## hexagonal AlN [P6₃mc], N-site H at a c-type TSD, b = [0001], line direction [0001], lowest-energy core found, one defect every 10.0 Å along the line
r2SCAN results
distance from H to its nearest atom (at the core, charge 0): 1.71 Å
Löwdin charge of H (at the core, charge 0): -0.20 e
distance of its best site from the core's centre (charge 0): 1.4 Å
excess Voronoi volume of its best site in the clean core (charge 0): 4.0 %